RPBE gives Ni5Zn3GaAs (R3m, No. 160) (remark: −1.12 eV and −1.27 eV on other faces) a RPBE Ead(CO) of -1.37 eV.
DFT (r2SCAN) gives Ho3PON4 (I4/mcm, No. 140) a volume of 11.6 Å3/atom.
DFT (r2SCAN) predicts that Ba2PdSi (001) (P21/m, No. 11) has a workfunction of 1.71 eV.
r²SCAN+U predicts that nickel germanate (Imma, No. 74) has a volume of 10.2 Å3/atom.